Formula  Symmetry  Theory  ⟨ε2^inter⟩ (800–2500 nm)
Au2Er  I4/mmm  DFT-r2SCAN  11